Calculated properties

Cr₄Mn₃ [I4/mmm] by DFT-r2SCAN → heat of formation 0.03 eV per atom
In₅PdRh₄ [P4/mmm] by DFT-r2SCAN → heat of formation -0.53 eV per atom
AcBa₂O₆Pu [P2₁/c] by DFT-r2SCAN → heat of formation -3.26 eV per atom
Ni4PdPt3 [P4mm] by DFT-r2SCAN → heat of formation -0.08 eV per atom
O₉P₂Sn₄ [P1̄] by DFT-r2SCAN → heat of formation -1.87 eV per atom
F₆GeTe₂Zn₃ [C2] by DFT-r2SCAN → heat of formation -1.91 eV per atom
As₄Hf₂Ni₂Pt₂Zr [Pm] by DFT-r2SCAN → heat of formation -0.85 eV per atom
Cu₂In₃Zr₃ [P6̄2m] by DFT-r2SCAN → heat of formation -0.33 eV per atom
K₂NNaO₃ [I4cm] by DFT-r2SCAN → heat of formation -1.08 eV per atom
C₁₈H₂₀Br₂N₄O₆ [P1̄] by r²SCAN+rVV10 → heat of formation -0.32 eV per atom
Ce2(CN2)N2 [P-3m1] by DFT-r2SCAN → heat of formation -1.24 eV per atom
V6O7F5 [P1] by r²SCAN+U → heat of formation -2.76 eV per atom
Mg₂SnZn₃ [P6₃/mmc] by DFT-r2SCAN → heat of formation -0.07 eV per atom
AsPdPt₃ [Cmcm] by DFT-r2SCAN → heat of formation -0.18 eV per atom
AgBiPdPt [F4̄3m] by DFT-r2SCAN → heat of formation -0.11 eV per atom
AuC₂GaHf₄ [P6̄m2] by DFT-r2SCAN → heat of formation -0.81 eV per atom
La2CoAuN [P4/mmm] by DFT-r2SCAN → heat of formation -0.86 eV per atom
NaCuRe2O8 [C2/m] by DFT-r2SCAN → heat of formation -1.63 eV per atom
RbIF6 [R-3] by DFT-r2SCAN → heat of formation -2.03 eV per atom
MnPaSe₄Tl [P2₁/m] by r²SCAN+rVV10 → heat of formation -1.07 eV per atom
Pr(NO₃)₃·6H₂O [P1̄] by r²SCAN+rVV10 → heat of formation -1.09 eV per atom; vs expt.: formation enthalpy = -731.05 kcal/mol for Pr(NO3)3(H2O)6 (single crystal, 298 K)
Ag₅PSe₄Te₂ [Amm2] by r²SCAN+rVV10 → heat of formation -0.07 eV per atom
Ag₄Br₃Cl₂ [C2/c] by r²SCAN+rVV10 → heat of formation -0.49 eV per atom
Cl₆Li₂W [R3̄] by r²SCAN+U+rVV10 → heat of formation -1.50 eV per atom
hcp Ag [P6₃/mmc] by DFT-r2SCAN → heat of formation 0.00 eV per atom
MnO₈PaPu₂ [Cmm2] by r²SCAN+U → heat of formation -3.20 eV per atom
LaCrMnC2 [I-4m2] by DFT-r2SCAN → heat of formation -0.14 eV per atom
Cl₁₆Cu₃Mn₅ [Cm] by r²SCAN+U → heat of formation -1.26 eV per atom
Zn2Te3O7(TeO3) [Pnma] by DFT-r2SCAN → heat of formation -1.22 eV per atom
CoNi4Cu [P4/mmm] by DFT-r2SCAN → heat of formation 0.03 eV per atom
CrFe₃O₁₆V₄ [C2] by r²SCAN+U → heat of formation -2.13 eV per atom
Cd₂O₆TeZn [R3] by DFT-r2SCAN → heat of formation -1.33 eV per atom